We ran HSE06 on CsAgTeS₃ in P2₁/c and found that its computed widest gap near the Fermi level is 2.880 eV and its computed gap between filled and empty levels is 2.880 eV. Experiment gives CsAgTeS3 (β-KAgTeS3 type) a band gap of 2.4 eV.
When the v_S× defect (site 1 of 6) in Cd₄Hg₃S₆Se in R3m (42-atom simulation cell) is calculated with r2SCAN, the computed widest gap near the Fermi level is 0.292 eV and the computed gap between filled and empty levels is 0.292 eV.
We ran HSE06 on the v_Ni× defect (site 1 of 4) in La₃ScNi₈ in Cm (vs. pure elements, 36 atoms/cell) (remark: doubtful: it includes the strain energy of another functional's geometry) and found that its defect formation energy is 0.84 eV.
We ran PBEsol on a (100)-oriented CaPdNiP₂ surface in I4̄m2 (thickness t = 8.0 Å) and found that its work function is 3.97 eV.
We ran r2SCAN on Re on the Sn site in stannite Cu2HgSnSe4 in I-42m (sublattice concentration 1/4) (remark: doubtful: the moment doesn't fit the electron count, so bands are partly filled on this k-mesh) and found that its net spin moment of the cell is 1.222 μB and its largest spin moment on one atom is 0.687 μB.
We ran rVV10 on ZrSe₂ in R3̄m and found that its energy of formation is -1.30 eV/atom.
When CoRh₄ in I4/m is calculated with PBEsol, the net moment is 0.39 μB/atom.
When SrPtGa₃ in Cmcm is calculated with r2SCAN+SOC (remark: doubtful: it includes the strain energy of another functional's geometry), the energy of formation is -0.75 eV/atom.